Computed values

According to PBEsol, wz-AlN:Be,Hf with 8.33% Be and 8.33% Hf as percentages of all cation sites (0 GPa, Al40Be4Hf4N48 quasirandom supercell, single configuration, one polar domain) (remark: not checked against measurements) has a C11 of 344 GPa, a C12 of 137 GPa, a C13 of 119 GPa, a C33 of 285 GPa and a C44 of 103 GPa.
At the LAK on r²SCAN geometries level, an In atom (neighbours O at 2.06, 2.13, 2.19, 2.26 and 2.34 Å; nearest metal In at 3.04 Å; 2.49 Å from the defect) at an O vacancy (charge +1; the missing O was bonded to 4 In; nearest metals In at 1.9 Å, In at 2.3 Å, In at 2.5 Å, In at 2.7 Å and In at 3.6 Å) in amorphous In-Ga-Zn oxide (In:Ga:Zn = 2:1:1) (remark: a learned potential made the glass; this form is never the stable one in HSE06) shows a s contribution to the local spin moment in the PAW sphere of 0.004 electrons, an on-site p spin magnetisation within the PAW radius of 0.004 electrons and a nd↑ − nd↓ in the atom's PAW sphere of 0.003 electrons.